| compound | case | functional | remark | defect formation energy at the boundary minus that of the same defect in bulk TiSi$_{2}$ [eV] |
|---|---|---|---|---|
| diffusion of the pair of substitutional Cl and a vacancy on Si sites along the (101) twin boundary in C54 TiSi2 | with a the shortest axis and c the longest | r²SCAN | not checked against measurements | -1.44 |